First-principles data

We ran rev-vdW-DF2 on the transition state for F diffusion into Sc-terminated ScSi(010) (axes c < a < b, 1.7 F atoms/nm², between its most stable site on the surface and that up to 2.15 Å deep) (remark: the saddle leads to a state with a displaced host atom) and found that its vibrational frequency of F in the fixed host (lower of two modes across the path) is 261 cm⁻¹ and its vibrational frequency of F in the fixed host (higher of two modes across the path) is 440 cm⁻¹.